Relaxed structures from a DFT study of Ca on Al's site in GaAlSb2 (P-4m2)

They can include metastable forms and reference structures, such as a clean host or a free molecule. Learned potentials proposed many of the starting structures, and made any amorphous part.

A periodic cell (Al11CaGa12Sb24, charge -1), relaxed in r2SCAN+rVV10 with forces of up to 0.21 eV/Å left:
48
Lattice="-4.3383 -8.6766 -6.1288 4.3383 -8.6766 6.1288 -8.6766 4.3383 6.1288" pbc="T T T"
Al -6.539 -6.506 -3.085
Al -2.188 -10.968 -2.849
Sb -2.12 -4.651 -1.715
Sb -6.377 -4.331 -1.573
Sb -2.2 -13.165 -1.464
Sb -6.512 -8.638 -1.483
Sb -2.202 -8.702 -1.422
Ga -4.159 -4.328 -0.067
Ga -0.091 -4.256 -0.077
Ga -0.03 -12.97 0.031
Ga -8.688 -8.596 0.039
Ga -0.027 -8.646 0.027
Ga -8.447 -4.163 -0.022
Ga -4.348 -8.701 0.07
Sb 0.023 -10.804 1.545
Sb -4.343 -6.478 1.524
Sb -0.014 -6.427 1.488
Sb -4.278 -2.171 1.506
Sb 0.014 -2.111 1.543
Sb -0.016 -15.056 1.6
Sb -4.37 -10.859 1.584
Sb -8.673 -6.429 1.583
Sb -8.622 -2.004 1.595
Ca -10.816 -3.997 1.751
Al 2.132 -6.568 3.027
Al -2.163 -6.471 3.05
Al 2.161 -11.017 3.138
Al -6.524 -10.803 3.135
Al -2.157 -10.816 3.061
Al -6.482 -6.453 3.108
Al -6.433 -2.124 3.051
Al -2.15 -2.12 3.096
Sb 2.068 -8.752 4.535
Sb -2.173 -8.633 4.582
Sb -6.516 -4.275 4.629
Sb -2.185 -4.312 4.61
Sb -6.501 0.03 4.634
Sb -6.509 -12.974 4.659
Sb -6.505 -8.621 4.651
Ga -4.294 -8.589 6.148
Ga 4.13 -8.527 6.112
Ga -0.037 -8.664 6.151
Ga -4.347 -4.271 6.158
Ga -0.045 -4.334 6.168
Sb -0.051 -6.499 7.679
Sb -4.357 -6.43 7.692
Sb -4.333 -2.105 7.684
Al -2.195 -6.476 9.245

A periodic cell (Al11CaGa12Sb24, charge +1), relaxed in r2SCAN+rVV10 with forces of up to 0.22 eV/Å left:
48
Lattice="-4.3383 -8.6766 -6.1288 4.3383 -8.6766 6.1288 -8.6766 4.3383 6.1288" pbc="T T T"
Al -6.574 -6.502 -3.091
Al -2.199 -10.947 -2.918
Sb -2.129 -4.606 -1.675
Sb -6.412 -4.326 -1.555
Sb -6.515 -8.631 -1.483
Sb -2.211 -13.115 -1.444
Sb -2.208 -8.655 -1.355
Ga -4.207 -4.376 -0.066
Ga -0.029 -12.988 0.014
Ga -8.679 -8.615 0.033
Ga 0.012 -8.64 0.027
Ga -8.468 -4.171 -0.001
Ga -4.379 -8.695 0.085
Sb -0.002 -10.826 1.53
Sb -0.003 -6.445 1.517
Sb -4.258 -2.182 1.487
Sb -0.006 -2.124 1.522
Sb -0.038 -15.048 1.636
Sb -4.367 -10.879 1.588
Sb -4.364 -6.486 1.562
Sb -8.675 -6.437 1.59
Sb -8.625 -1.979 1.645
Ca -10.82 -3.96 1.77
Al -6.407 -2.131 3.033
Al -6.515 -10.799 3.132
Al -2.162 -10.816 3.057
Al -6.503 -6.464 3.13
Al -2.166 -6.47 3.051
Al -2.152 -2.125 3.088
Sb 2.092 -8.74 4.538
Sb -2.164 -8.634 4.578
Sb -6.507 -4.27 4.632
Sb -2.193 -4.31 4.611
Sb -6.47 0.03 4.626
Sb -6.497 -12.972 4.675
Sb -6.503 -8.632 4.671
Ga -8.712 0.026 6.038
Ga -0.024 -8.678 6.117
Ga -4.28 -8.612 6.132
Ga 4.154 -8.53 6.1
Ga -4.346 -4.267 6.143
Ga -0.063 -4.338 6.156
Sb -0.063 -6.514 7.669
Sb -4.338 -6.44 7.67
Sb -4.32 -2.114 7.693
Al -6.507 -6.651 9.176
Al -2.197 -6.47 9.236
Al -6.523 -2.19 9.151

A periodic cell (Al11CaGa12Sb24, charge +1, atomic moments summing to 1 μB), relaxed in r2SCAN+rVV10 with forces of up to 0.19 eV/Å left:
48
Lattice="-4.3383 -8.6766 -6.1288 4.3383 -8.6766 6.1288 -8.6766 4.3383 6.1288" pbc="T T T"
Al -6.578 -6.498 -3.077
Al -2.193 -10.986 -2.928
Sb -2.116 -4.612 -1.719
Sb -6.416 -4.312 -1.565
Sb -6.519 -8.647 -1.506
Sb -2.197 -13.134 -1.434
Sb -2.205 -8.747 -1.371
Ga -4.208 -4.392 -0.086
Ga -0.013 -12.952 0.033
Ga -8.677 -8.616 0.028
Ga 0.007 -8.641 0.024
Ga -8.487 -4.188 -0.014
Ga -4.39 -8.695 0.068
Sb -4.354 -6.5 1.54
Sb -0.021 -6.455 1.515
Sb -4.243 -2.205 1.463
Sb 0.005 -2.137 1.501
Sb -0.04 -15.035 1.639
Sb -4.37 -10.87 1.579
Sb 0.003 -10.807 1.556
Sb -8.674 -6.443 1.57
Sb -8.582 -1.981 1.613
Ca -10.819 -3.961 1.772
Al 2.144 -6.539 3.031
Al -6.384 -2.143 3.038
Al 2.167 -10.965 3.092
Al -6.522 -10.78 3.128
Al -2.177 -10.791 3.067
Al -2.176 -6.468 3.064
Al -6.5 -6.448 3.111
Al -2.14 -2.138 3.077
Sb 2.074 -8.728 4.566
Sb -2.174 -8.633 4.606
Sb -6.501 -4.277 4.632
Sb -2.187 -4.309 4.613
Sb -6.465 0.016 4.611
Sb -6.509 -12.95 4.668
Sb -6.502 -8.615 4.661
Ga -8.702 0.012 6.031
Ga 4.153 -8.538 6.117
Ga -0.039 -8.669 6.156
Ga -4.308 -8.563 6.153
Ga -4.338 -4.256 6.152
Ga -0.055 -4.337 6.162
Sb -0.068 -6.502 7.681
Sb -4.342 -6.415 7.693
Sb -4.332 -2.105 7.691
Al -2.197 -6.465 9.259

A periodic cell (Al11CaGa12Sb24, atomic moments summing to 0.5 μB), relaxed in r2SCAN+rVV10 with forces of up to 0.24 eV/Å left:
48
Lattice="-4.3383 -8.6766 -6.1288 4.3383 -8.6766 6.1288 -8.6766 4.3383 6.1288" pbc="T T T"
Al -6.555 -6.503 -3.085
Al -2.193 -10.959 -2.894
Sb -2.125 -4.62 -1.688
Sb -6.393 -4.326 -1.564
Sb -2.208 -13.138 -1.454
Sb -6.517 -8.633 -1.482
Sb -2.201 -8.683 -1.381
Ga -4.186 -4.352 -0.059
Ga -0.058 -4.289 -0.076
Ga -0.029 -12.983 0.018
Ga -8.689 -8.609 0.035
Ga 0.003 -8.642 0.03
Ga -8.457 -4.164 -0.013
Ga -4.369 -8.694 0.08
Sb 0.006 -10.82 1.531
Sb -4.353 -6.483 1.547
Sb -0.009 -6.44 1.508
Sb -4.267 -2.176 1.498
Sb -0.001 -2.118 1.532
Sb -0.029 -15.057 1.613
Sb -4.368 -10.868 1.583
Sb -8.673 -6.433 1.581
Sb -8.623 -1.991 1.617
Ca -10.815 -3.982 1.758
Al -6.421 -2.126 3.042
Al 2.166 -10.999 3.08
Al -6.519 -10.799 3.132
Al -2.16 -10.814 3.06
Al -6.495 -6.457 3.12
Al -2.165 -6.47 3.055
Al -2.153 -2.123 3.098
Sb 2.078 -8.749 4.54
Sb -2.168 -8.634 4.58
Sb -6.51 -4.271 4.626
Sb -2.19 -4.312 4.612
Sb -6.488 0.031 4.627
Sb -6.501 -12.971 4.663
Sb -6.503 -8.626 4.657
Ga -0.033 -8.67 6.14
Ga -4.288 -8.599 6.139
Ga 4.145 -8.532 6.103
Ga -4.348 -4.268 6.151
Ga -0.056 -4.337 6.165
Sb -0.054 -6.506 7.676
Sb -4.343 -6.436 7.677
Sb -4.327 -2.11 7.688
Al -2.194 -6.471 9.241
Al -6.532 -2.212 9.156

A periodic cell (Al11CaGa12Sb24, charge -1), relaxed in r2SCAN+rVV10 with forces of up to 0.13 eV/Å left:
48
Lattice="-4.3383 -8.6766 -6.1288 4.3383 -8.6766 6.1288 -8.6766 4.3383 6.1288" pbc="T T T"
Al -6.508 -6.528 -3.125
Al -2.138 -10.885 -3.016
Sb -2.2 -13.078 -1.576
Sb -6.452 -4.374 -1.573
Sb -6.502 -8.653 -1.503
Sb -2.148 -4.267 -1.369
Sb -2.202 -9.016 -1.225
Ga -8.612 -4.328 -0.065
Ga -4.33 -12.991 0.01
Ga -0.065 -13.004 -0.043
Ga -8.691 -8.646 0
Ga -4.413 -8.707 0.132
Ga 0.035 -8.742 0.108
Ga -4.338 -4.269 0.06
Ga 0.019 -4.248 0.07
Sb -8.458 -2.115 1.323
Sb -0.113 -15.183 1.393
Sb -8.666 -6.469 1.523
Sb -4.337 -6.47 1.55
Sb 0.027 -6.484 1.499
Sb -4.401 -10.879 1.616
Sb 0.025 -10.914 1.574
Sb -4.295 -2.118 1.594
Sb 0.046 -2.107 1.595
Al -2.127 -6.466 3.034
Al -6.563 -10.889 3.131
Al 2.166 -10.934 3.117
Al -2.17 -10.845 3.07
Al 2.159 -6.566 3.069
Al -6.513 -6.505 3.081
Ca -10.76 -2.376 3.13
Al -2.12 -2.153 3.114
Al -6.488 -2.139 3.058
Sb -2.122 -8.632 4.54
Sb -6.537 -13.057 4.643
Sb -6.526 -8.676 4.605
Sb 2.129 -8.733 4.56
Sb -6.541 -4.326 4.604
Sb -2.173 -4.335 4.622
Sb -6.536 0.017 4.612
Ga -4.285 -8.619 6.041
Ga -0.005 -8.664 6.14
Ga 4.262 -8.691 6.107
Ga -4.363 -4.325 6.131
Sb -4.374 -6.51 7.643
Sb -4.349 -2.151 7.648
Sb -0.04 -6.489 7.656
Al -2.209 -6.504 9.188

A periodic cell (Al11CaGa12Sb24, charge -1), relaxed in r2SCAN+rVV10:
48
Lattice="-4.3383 -8.6766 -6.1288 4.3383 -8.6766 6.1288 -8.6766 4.3383 6.1288" pbc="T T T"
Al -6.534 -6.534 -3.135
Ca -2.158 -6.513 -3.051
Sb -2.216 -13.025 -1.591
Sb -6.456 -4.38 -1.58
Sb -6.491 -8.656 -1.514
Sb -2.167 -8.865 -1.321
Sb -2.139 -4.157 -1.324
Ga -0.075 -13.014 -0.062
Ga -8.608 -4.356 -0.061
Ga -8.677 -8.656 -0.01
Ga -4.364 -8.728 0.082
Ga 0.027 -8.731 0.071
Ga -4.353 -4.274 0.059
Ga 0.043 -4.238 0.088
Sb -0.177 -15.207 1.342
Sb -8.469 -2.16 1.349
Sb 0.007 -10.911 1.548
Sb -8.657 -6.493 1.521
Sb -4.331 -6.495 1.525
Sb 0.031 -6.487 1.489
Sb -4.389 -10.893 1.584
Sb -4.309 -2.125 1.59
Sb 0.052 -2.082 1.584
Al -2.13 -6.472 3.023
Al -6.55 -10.878 3.11
Al -2.175 -10.854 3.064
Al 2.151 -10.881 3.09
Al -10.808 -6.488 3.103
Al -6.495 -6.513 3.071
Al -2.124 -2.152 3.095
Al -6.487 -2.142 3.072
Sb 2.116 -8.686 4.529
Sb -2.132 -8.639 4.534
Sb -6.523 -13.048 4.627
Sb -6.524 -8.681 4.606
Sb -6.527 -4.335 4.599
Sb -2.177 -4.336 4.605
Sb -6.529 0.024 4.615
Ga -4.287 -8.657 6.054
Ga -0.005 -8.68 6.126
Ga 4.257 -8.703 6.054
Ga -4.357 -4.344 6.127
Ga -0.006 -4.341 6.127
Sb -4.376 -6.525 7.637
Sb -0.059 -6.511 7.644
Sb -4.34 -2.162 7.636
Al -2.217 -6.504 9.183
Al -6.511 -2.174 9.173

A periodic cell (Al23CaGa24Sb48, charge +1), relaxed in r2SCAN+rVV10:
96
Lattice="8.6766 0 -12.2576 4.3383 13.0149 -6.1288 8.6766 4.3383 12.2576" pbc="T T T"
Al 10.874 10.84 -15.298
Sb 10.848 8.657 -13.763
Sb 10.85 13.017 -13.78
Sb 15.205 12.928 -13.639
Ga 8.681 13.013 -12.254
Ga 12.995 8.64 -12.228
Ga 8.675 8.666 -12.231
Ga 12.99 13.034 -12.23
Sb 17.362 15.186 -10.765
Sb 8.634 2.27 -10.674
Sb 8.695 6.485 -10.717
Sb 12.981 6.48 -10.672
Sb 8.673 10.842 -10.723
Sb 13.044 10.811 -10.737
Al 6.514 6.481 -9.194
Al 10.854 10.743 -9.221
Al 6.515 10.844 -9.153
Al 15.203 10.826 -9.184
Al 15.198 15.163 -9.21
Al 10.809 6.313 -9.09
Sb 10.873 3.886 -7.919
Sb 10.843 8.578 -7.659
Sb 10.981 12.946 -7.749
Sb 15.228 12.999 -7.656
Sb 6.533 4.324 -7.636
Sb 6.528 8.656 -7.647
Sb 15.188 8.652 -7.639
Sb 6.52 13.026 -7.609
Ga 12.872 4.317 -6.254
Ga 8.827 4.353 -6.276
Ga 8.89 13.103 -6.195
Ga 4.358 4.336 -6.122
Ga 4.367 8.681 -6.117
Ga 8.679 8.673 -6.119
Ga 13 8.651 -6.133
Ga 13.07 12.988 -6.125
Ga 17.377 12.992 -6.115
Sb 13.002 6.454 -4.656
Sb 4.353 2.162 -4.599
Sb 8.708 2.213 -4.637
Sb 4.347 6.505 -4.598
Sb 8.719 6.468 -4.648
Sb 13.011 10.822 -4.614
Sb 17.365 10.83 -4.591
Sb 4.373 10.868 -4.587
Sb 8.679 10.857 -4.591
Sb 13.093 15.154 -4.607
Sb 17.393 15.164 -4.595
Ca 6.518 13.379 -4.379
Al 6.536 2.154 -3.094
Al 6.543 6.422 -3.109
Al 10.86 6.493 -3.076
Al 15.156 6.489 -3.102
Al 15.174 10.827 -3.072
Al 10.941 15.189 -3.052
Al 2.186 2.171 -3.045
Al 2.175 6.485 -3.044
Al 10.852 10.844 -3.049
Al 15.236 15.15 -3.042
Al 6.517 10.691 -2.888
Sb 15.083 4.293 -1.599
Sb 15.152 8.654 -1.553
Sb 2.165 4.323 -1.493
Sb 6.532 4.286 -1.519
Sb 10.842 4.316 -1.535
Sb 10.849 8.655 -1.527
Sb 10.867 13.007 -1.505
Sb 15.193 12.978 -1.503
Sb 6.526 8.493 -1.445
Ga 8.688 4.315 0.009
Ga 12.98 4.321 0.017
Ga 4.349 4.368 -0.002
Ga 17.148 4.462 -0.037
Ga 8.714 8.638 0.038
Ga 13.008 8.665 0
Ga 17.294 8.682 -0.018
Ga 8.709 12.98 0.045
Ga 13.024 13.006 0.022
Sb 4.477 2.246 1.546
Sb 12.967 6.496 1.524
Sb 13.03 10.827 1.529
Sb 13.035 15.179 1.546
Sb 8.674 6.464 1.551
Sb 8.717 10.796 1.564
Al 15.13 6.52 3.045
Al 10.834 15.121 3.036
Al 6.497 6.48 3.081
Al 10.83 6.474 3.09
Al 10.884 10.81 3.096
Sb 6.505 4.318 4.643
Sb 10.847 4.303 4.629
Sb 10.859 8.643 4.628
Sb 10.872 12.991 4.625
Ga 8.681 8.663 6.141
Ga 8.671 4.336 6.151
Sb 8.692 6.5 7.675

A periodic cell (Al23CaGa24Sb48, atomic moments summing to 0.5 μB), relaxed in r2SCAN+rVV10:
96
Lattice="8.6766 0 -12.2576 4.3383 13.0149 -6.1288 8.6766 4.3383 12.2576" pbc="T T T"
Al 10.874 10.838 -15.304
Sb 10.846 8.66 -13.769
Sb 10.853 13.018 -13.784
Sb 15.191 12.949 -13.657
Ga 8.687 13.01 -12.26
Ga 13.002 8.632 -12.235
Ga 8.675 8.659 -12.239
Ga 12.996 13.015 -12.224
Sb 17.353 15.184 -10.773
Sb 8.632 2.272 -10.679
Sb 8.694 6.488 -10.722
Sb 12.985 6.481 -10.688
Sb 8.671 10.841 -10.729
Sb 13.038 10.805 -10.737
Al 6.517 6.475 -9.196
Al 10.855 10.735 -9.226
Al 6.514 10.842 -9.16
Al 15.201 10.818 -9.187
Al 15.196 15.158 -9.217
Al 10.823 6.314 -9.11
Sb 10.86 3.916 -7.915
Sb 10.968 12.943 -7.755
Sb 10.835 8.579 -7.67
Sb 6.527 8.656 -7.651
Sb 15.22 12.997 -7.661
Sb 6.534 4.323 -7.637
Sb 15.183 8.65 -7.644
Sb 6.516 13.026 -7.612
Ga 8.831 4.344 -6.267
Ga 12.876 4.315 -6.254
Ga 8.892 13.112 -6.191
Ga 4.361 4.332 -6.129
Ga 12.995 8.648 -6.142
Ga 4.365 8.679 -6.123
Ga 8.684 8.673 -6.12
Ga 13.062 12.992 -6.134
Ga 17.371 12.988 -6.121
Sb 13 6.459 -4.658
Sb 4.347 2.162 -4.602
Sb 8.7 2.208 -4.638
Sb 4.342 6.504 -4.601
Sb 8.711 6.473 -4.649
Sb 13.005 10.825 -4.622
Sb 17.363 10.826 -4.597
Sb 4.368 10.871 -4.596
Sb 8.672 10.864 -4.593
Sb 13.085 15.161 -4.613
Sb 17.392 15.165 -4.601
Ca 6.519 13.376 -4.377
Al 6.539 2.147 -3.101
Al 6.544 6.422 -3.115
Al 10.858 6.492 -3.082
Al 15.155 6.488 -3.108
Al 10.85 10.846 -3.054
Al 15.171 10.824 -3.081
Al 15.233 15.15 -3.054
Al 10.93 15.187 -3.069
Al 2.182 2.168 -3.049
Al 2.175 6.482 -3.047
Al 6.514 10.697 -2.89
Sb 15.082 4.292 -1.606
Sb 15.149 8.655 -1.556
Sb 2.166 4.323 -1.495
Sb 6.528 4.289 -1.537
Sb 10.838 4.316 -1.544
Sb 6.524 8.501 -1.461
Sb 10.845 8.659 -1.534
Sb 10.857 13.014 -1.513
Sb 15.191 12.98 -1.515
Ga 8.686 4.315 -0.004
Ga 12.977 4.32 0.005
Ga 4.365 4.353 -0.01
Ga 17.15 4.462 -0.045
Ga 8.71 8.636 0.03
Ga 13.005 8.662 -0.003
Ga 17.297 8.677 -0.022
Ga 8.696 12.972 0.032
Ga 13.021 13 0.01
Sb 8.669 6.467 1.543
Sb 12.969 6.495 1.52
Sb 13.027 10.829 1.527
Sb 13.032 15.175 1.538
Sb 4.445 2.253 1.558
Sb 8.711 10.801 1.555
Al 15.134 6.515 3.043
Al 10.829 15.118 3.025
Al 6.497 6.475 3.075
Al 10.828 6.471 3.08
Al 10.878 10.805 3.089
Sb 6.5 4.317 4.631
Sb 10.849 4.304 4.62
Sb 10.858 8.641 4.624
Sb 10.866 12.989 4.619
Ga 8.67 4.327 6.138
Ga 8.679 8.654 6.135
Sb 8.689 6.493 7.667

A periodic cell (Al23CaGa24Sb48, charge -1), relaxed in r2SCAN+rVV10:
96
Lattice="8.6766 0 -12.2576 4.3383 13.0149 -6.1288 8.6766 4.3383 12.2576" pbc="T T T"
Al 10.882 10.845 -15.31
Sb 10.856 8.665 -13.777
Sb 10.874 13.019 -13.783
Sb 15.192 13 -13.708
Ga 8.7 13.01 -12.27
Ga 13.017 8.619 -12.237
Ga 8.682 8.658 -12.245
Ga 13.038 12.968 -12.232
Sb 17.352 15.168 -10.789
Sb 8.634 2.274 -10.698
Sb 8.706 6.491 -10.731
Sb 12.984 6.472 -10.706
Sb 8.679 10.843 -10.737
Sb 13.029 10.792 -10.733
Al 6.529 6.478 -9.201
Al 10.862 10.73 -9.221
Al 6.521 10.847 -9.17
Al 15.203 10.806 -9.193
Al 15.198 15.155 -9.23
Al 10.837 6.331 -9.102
Sb 10.857 3.959 -7.916
Sb 10.964 12.944 -7.76
Sb 10.835 8.595 -7.656
Sb 6.529 8.661 -7.658
Sb 15.222 12.992 -7.672
Sb 6.539 4.323 -7.641
Sb 15.19 8.643 -7.647
Sb 6.523 13.027 -7.622
Ga 8.839 4.325 -6.263
Ga 12.881 4.308 -6.257
Ga 8.903 13.124 -6.186
Ga 4.366 4.33 -6.135
Ga 13.004 8.645 -6.138
Ga 4.371 8.685 -6.128
Ga 8.684 8.675 -6.114
Ga 13.063 12.997 -6.144
Ga 17.379 12.992 -6.137
Sb 8.701 2.179 -4.655
Sb 8.714 6.466 -4.658
Sb 13.005 6.452 -4.66
Sb 4.354 2.158 -4.606
Sb 4.348 6.503 -4.609
Sb 13.004 10.828 -4.63
Sb 17.365 10.828 -4.607
Sb 4.381 10.867 -4.594
Sb 8.669 10.868 -4.595
Sb 13.082 15.158 -4.616
Sb 17.4 15.163 -4.612
Ca 6.527 13.379 -4.379
Al 6.553 2.142 -3.109
Al 2.189 2.173 -3.053
Al 6.555 6.415 -3.125
Al 2.18 6.49 -3.057
Al 10.861 6.494 -3.089
Al 15.162 6.495 -3.113
Al 15.171 10.834 -3.094
Al 10.851 10.851 -3.059
Al 10.918 15.182 -3.085
Al 15.235 15.155 -3.068
Al 6.524 10.713 -2.855
Sb 6.532 4.291 -1.555
Sb 10.838 4.314 -1.553
Sb 15.091 4.293 -1.616
Sb 15.161 8.667 -1.57
Sb 2.176 4.333 -1.506
Sb 6.524 8.494 -1.481
Sb 10.849 8.661 -1.538
Sb 10.849 13.016 -1.519
Sb 15.197 12.987 -1.527
Ga 17.161 4.454 -0.051
Ga 4.386 4.337 -0.02
Ga 8.687 4.311 -0.013
Ga 12.981 4.319 -0.007
Ga 8.706 8.634 0.02
Ga 13.015 8.661 -0.011
Ga 17.308 8.682 -0.032
Ga 8.672 12.952 0.014
Ga 13.022 13.001 -0.005
Sb 8.669 6.465 1.531
Sb 12.978 6.49 1.514
Sb 8.713 10.799 1.549
Sb 13.033 10.828 1.519
Sb 13.035 15.169 1.53
Sb 4.421 2.262 1.561
Al 15.148 6.512 3.04
Al 10.825 15.122 3.011
Al 6.496 6.469 3.065
Al 10.83 6.47 3.069
Al 10.878 10.8 3.081
Sb 6.502 4.312 4.62
Sb 10.857 4.306 4.611
Sb 10.861 8.636 4.618
Sb 10.874 12.99 4.604
Ga 8.675 4.321 6.126
Ga 8.683 8.652 6.134
Sb 8.695 6.483 7.66

A periodic cell (Al23CaGa24Sb48, charge -1), relaxed in r2SCAN+rVV10:
96
Lattice="8.6766 0 -12.2576 4.3383 13.0149 -6.1288 8.6766 4.3383 12.2576" pbc="T T T"
Al 10.88 10.836 -15.307
Sb 10.848 8.664 -13.773
Sb 10.862 13.014 -13.773
Sb 15.177 12.706 -13.544
Ga 8.689 13.006 -12.258
Ga 8.679 8.654 -12.246
Ga 13.014 8.659 -12.242
Ga 12.981 12.948 -12.172
Sb 8.49 2.185 -10.872
Sb 8.696 6.499 -10.716
Sb 13.006 6.493 -10.725
Sb 8.676 10.836 -10.733
Sb 12.988 10.787 -10.671
Sb 17.342 15.174 -10.749
Ca 10.884 2.023 -9.177
Al 6.525 6.495 -9.182
Al 6.508 10.841 -9.19
Al 10.833 10.798 -9.176
Al 15.188 10.832 -9.17
Al 15.189 15.179 -9.193
Al 10.853 6.525 -9.15
Sb 10.877 12.977 -7.695
Sb 6.521 4.325 -7.645
Sb 6.512 8.674 -7.643
Sb 10.833 8.688 -7.615
Sb 15.183 8.663 -7.633
Sb 6.514 13.007 -7.641
Sb 15.193 13.016 -7.643
Sb 10.845 4.467 -7.538
Ga 8.733 13.016 -6.17
Ga 4.364 4.314 -6.115
Ga 8.678 4.387 -6.09
Ga 13.011 4.386 -6.083
Ga 4.347 8.683 -6.113
Ga 8.673 8.686 -6.105
Ga 13.012 8.674 -6.11
Ga 13.014 13.027 -6.138
Ga 17.363 13.016 -6.125
Sb 4.354 2.154 -4.59
Sb 8.687 2.174 -4.61
Sb 4.346 6.503 -4.604
Sb 8.67 6.544 -4.566
Sb 4.365 10.856 -4.592
Sb 8.669 10.871 -4.596
Sb 12.996 10.867 -4.616
Sb 17.354 10.855 -4.598
Sb 13.095 15.184 -4.591
Sb 17.396 15.186 -4.595
Sb 13.047 6.536 -4.547
Al 6.53 2.139 -3.07
Al 2.18 2.156 -3.056
Al 2.175 6.492 -3.064
Al 6.516 6.478 -3.065
Al 10.838 10.851 -3.059
Al 15.162 10.864 -3.092
Al 10.914 15.182 -3.088
Al 15.243 15.178 -3.052
Al 10.851 6.512 -3.045
Al 15.206 6.516 -3.027
Al 6.516 10.753 -3.018
Sb 6.551 4.322 -1.568
Sb 15.164 4.296 -1.56
Sb 2.172 4.333 -1.52
Sb 10.851 4.334 -1.514
Sb 6.5 8.591 -1.5
Sb 10.843 8.686 -1.507
Sb 15.159 8.72 -1.545
Sb 10.83 13.019 -1.515
Sb 15.187 13.009 -1.515
Ga 4.397 4.366 -0.061
Ga 8.682 4.329 0.008
Ga 13.023 4.336 0.003
Ga 17.311 4.327 -0.033
Ga 8.673 8.672 0.019
Ga 13.012 8.677 0.014
Ga 17.314 8.7 -0.039
Ga 13.007 13.008 -0.003
Ga 8.7 12.937 0.077
Sb 4.574 2.196 1.361
Sb 8.651 6.501 1.534
Sb 12.96 6.507 1.536
Sb 13.027 10.85 1.542
Sb 13.011 15.176 1.53
Sb 8.728 10.798 1.614
Al 15.141 6.5 3.039
Al 10.82 15.148 3.039
Al 6.49 6.49 3.077
Al 10.809 6.489 3.073
Al 10.891 10.798 3.126
Sb 6.495 4.326 4.622
Sb 10.845 4.331 4.625
Sb 10.862 8.635 4.649
Sb 10.858 13.005 4.616
Ga 8.667 4.331 6.137
Ga 8.676 8.671 6.148
Sb 8.683 6.505 7.669

A periodic cell (Al11CaGa12Sb24, charge -1), relaxed in r2SCAN+rVV10:
48
Lattice="-4.3383 -8.6766 -6.1288 4.3383 -8.6766 6.1288 -8.6766 4.3383 6.1288" pbc="T T T"
Al -6.532 -6.532 -3.141
Ca -2.151 -6.437 -3.02
Sb -2.223 -13.004 -1.592
Sb -6.467 -4.377 -1.585
Sb -6.502 -8.653 -1.517
Sb -2.187 -8.83 -1.35
Sb -2.163 -4.085 -1.299
Ga -0.083 -13.02 -0.059
Ga -8.622 -4.367 -0.071
Ga -4.374 -8.729 0.077
Ga 0.004 -8.726 0.056
Ga -4.379 -4.27 0.071
Ga 0.031 -4.23 0.086
Sb -8.49 -2.178 1.346
Sb -0.158 -15.212 1.355
Sb -0.004 -10.902 1.537
Sb -8.667 -6.498 1.515
Sb -4.34 -6.498 1.524
Sb 0.015 -6.482 1.48
Sb -4.397 -10.892 1.584
Sb -4.325 -2.119 1.597
Sb 0.04 -2.079 1.583
Al -2.139 -6.471 3.023
Al 2.149 -6.486 3.036
Al -6.563 -10.874 3.104
Al -2.18 -10.848 3.063
Al 2.139 -10.841 3.078
Al -10.817 -6.471 3.096
Al -6.506 -6.511 3.067
Al -2.135 -2.15 3.094
Al -6.508 -2.139 3.07
Sb 2.11 -8.654 4.527
Sb -2.143 -8.637 4.537
Sb -6.535 -13.046 4.617
Sb -6.536 -8.678 4.603
Sb -6.539 -4.333 4.595
Sb -2.185 -4.335 4.604
Sb -6.543 0.028 4.61
Ga -4.301 -8.667 6.055
Ga -0.011 -8.679 6.123
Ga 4.251 -8.701 6.052
Ga -4.368 -4.348 6.121
Ga -0.013 -4.339 6.125
Ga -4.351 0.016 6.111
Sb -4.384 -6.528 7.633
Sb -0.061 -6.51 7.641
Sb -4.354 -2.164 7.63
Al -2.222 -6.502 9.177
